{"formula": "Li2TeCl6", "sg": "P-31m, no. 162", "case": "neutral vacancy on the Cl sublattice, 27-atom simulation cell, with respect to the elemental phases", "xc": "TPSS", "remark": "doubtful: it includes the strain energy of another functional's geometry", "E_f [eV]": 1.67}
{"formula": "CaMg2Zn9", "sg": "C2/m, no. 12", "case": "substitutional Al impurity at the Zn site (site 2 of 3), substituted fraction x = 1/27", "xc": "DFT (LDA)", "remark": "doubtful: it includes the strain energy of another functional's geometry", "ΔE_sub [eV]": 0.21}
{"formula": "La2AgSi3", "sg": "P-6m2", "case": "(11-20) surface, 8.4 Å film", "xc": "DFT (LDA)", "remark": "doubtful", "electron work function [eV]": 3.85}
{"formula": "SnZnSe2", "sg": "Pmmn, no. 59", "xc": "DFT-r2SCAN", "unit-cell edge length a [angstrom]": 4.207, "cell parameter along the b axis [angstrom]": 4.207, "c-axis length [angstrom]": 12.32}
{"formula": "RbK2I3", "sg": "P-3m1, no. 164", "case": "neutral vacancy on the I sublattice (next to 3 K and 3 Rb), 24-atom simulation cell, with respect to the elemental phases", "xc": "r²SCAN+D3(BJ)-ATM", "E_f [eV]": 4.23}
{"formula": "ZrPd5In4 (101)", "sg": "P4/mmm, no. 123", "case": "d_slab = 9.8 Å", "xc": "DFT-PBEsol", "electron work function [eV]": 4.54}
{"formula": "ordered Sn1.5Si1.5N4", "sg": "Imm2, no. 44", "xc": "SevenNet-l3i5+D3(BJ) (machine-learned potential)", "V/N [Å³ per atom]": 10.9}
{"formula": "Pt2CuAl6", "sg": "Immm, no. 71", "case": "neutral Pt-on-Cu antisite, 36-atom supercell", "xc": "EV93", "N(E) within ~0.4 eV of E_F [states/eV per atom]": 0.392}
{"formula": "TaW4Mo (001)", "sg": "P21/m, no. 11", "case": "d_slab = 15.5 Å", "xc": "r²SCAN+rVV10", "N(E) within ~0.2 eV of E_F [states/eV per atom]": 0.491}
{"formula": "Ca2Rh4Sn3Sb", "sg": "C222, no. 21", "xc": "DFT-PBEsol", "N(E) within ~0.4 eV of E_F [states/eV per atom]": 0.508}
{"formula": "Hg3Zn2SeTe4", "sg": "Imm2", "case": "(010) surface, 6.6 Å film", "xc": "DFT-PBEsol", "computed E_g [eV]": 0.84}
{"formula": "SrTcO3 (100)", "sg": "C2/m, no. 12", "case": "d_slab = 12.2 Å", "xc": "HISS", "ionization potential (IP) [eV]": 4.69}
{"formula": "NiCu3Ag3Zn", "sg": "Amm2, no. 38", "xc": "DFT-PBEsol", "computed E_g [eV]": 0.00}
{"formula": "CsSrTeF", "sg": "P4/nmm", "xc": "SevenNet-0 (machine-learned potential)", "V/N [Å³ per atom]": 32.0}
{"formula": "Sn2S3", "case": "two-dimensional crystal", "xc": "PBEsol+D3(BJ)", "computed largest energy gap near the Fermi level [eV]": 1.034, "computed E_gap (HOMO-LUMO) [eV]": 1.034}
{"formula": "ZrTa2Ir9", "sg": "P4/mmm, no. 123", "case": "neutral H interstitial, 24-atom simulation cell, with respect to the elemental phases", "xc": "OFR2", "remark": "doubtful: it includes the strain energy of another functional's geometry", "E_f [eV]": 0.30}